formula	symmetry	functional	remark	highest optical phonon frequency at Γ [cm-1]
BiGaO3	R3c	r2SCAN	without LO-TO splitting	690